Calculated properties

intermetallic Ta4W2Mo3 in P-3m1, Cr_Mo (8-fold site), on 1 of 12 sublattice sites by PBEsol => D(E) averaged from about 0.4 eV below to about 0.4 eV above EF 0.614 states/eV per atom
La3Rh18GaSi11 (lanthanum rhodium gallium silicide) in C2 by SOGGA => D(E) averaged from about 0.4 eV below to about 0.4 eV above EF 0.378 states/eV per atom
ZrTi6Sb6 (zirconium titanium antimonide) in P6/mmm, Hf_Ti, on 1 of 12 sublattice sites by PBEsol => D(E) averaged from about 0.4 eV below to about 0.4 eV above EF 0.601 states/eV per atom
intermetallic PdAg5Sn2 in P3m1 by r2SCAN => D(E) averaged from about 0.4 eV below to about 0.4 eV above EF 0.319 states/eV per atom
Ni6SnSe2 (nickel tin selenide) in Cm, Ga_Sn, on 1 of 4 sublattice sites by HISS => D(E) averaged from about 0.4 eV below to about 0.4 eV above EF 0.356 states/eV per atom
La3Ga4Cl (lanthanum gallium chloride) in I4/mcm, F_Cl, on 1 of 4 sublattice sites by HSE06 => D(E) averaged from about 0.4 eV below to about 0.4 eV above EF 0.277 states/eV per atom
Hf3VC4 in Pm-3m, Zr substituting for Hf, 1 in 12 by BEEF-vdW => D(E) averaged from about 0.4 eV below to about 0.4 eV above EF 0.369 states/eV per atom
Al1 As1 C2 Nb4 in P-6m2, Al_i^{×}, calculated in a cell of 32 atoms by PBEsol => D(E) averaged from about 0.4 eV below to about 0.4 eV above EF 0.389 states/eV per atom
intermetallic CaNi2Zn3 in P6/mmm, Sn_Zn (site 1 of 2), dopant: Sn, 11.1% by HSE12s => D(E) averaged from about 0.4 eV below to about 0.4 eV above EF 0.406 states/eV per atom
N2 Si1 Ti3 in P63/mmc, O_i^{×}, calculated in a cell of 48 atoms by PBEsol => D(E) averaged from about 0.4 eV below to about 0.4 eV above EF 0.382 states/eV per atom
intermetallic ZrPd6Zn in P4/mmm, V_Zr^{×}, calculated in a cell of 32 atoms by r2SCAN+D3(BJ) => D(E) averaged from about 0.4 eV below to about 0.4 eV above EF 0.729 states/eV per atom
VRh3 in Pm-3m, La substituting for V, 1 in 8 by OFR2 => D(E) averaged from about 0.4 eV below to about 0.4 eV above EF 0.762 states/eV per atom